Calculated properties

We ran r2SCAN+rVV10 on anatase TiO2 with 7 Ge for Ti in 8 formula units (one quasi-random cell, stress-free, space group P-42m) (remark: not checked against measurements) and found that its mean bond distance around Ge is 1.887 angstrom, its shortest Ge–ligand distance is 1.872 angstrom, its CN_eff(Ge) is 6, its largest germanium shift from the ideal position is 0.03 angstrom, its mean bond distance around Ti is 1.934 angstrom and its shortest Ti–ligand distance is 1.926 angstrom.